Computed values

At the r2SCAN+rVV10 level, the reaction As-As + H2O → As-OH + H-As of one molecule with one As-As bond in amorphous As2Se3 (at one 2.57 Å bond picked as typical, with the attacked As bonded to 2 Se and 1 As, and the leaving As to 2 Se and 1 As at angles of 96° and 97° to the bond, at the transition state) (remark: a learned potential made the glass; the highest of 2 saddles; a higher saddle may lie on the way) shows an attacked-As Bader charge of 0.70 e, a Bader effective charge of the departing As atom of 0.70 e, a partial charge (Bader) on the molecule's O of -1.19 e and a Bader charge of the transferred hydrogen of -0.11 e.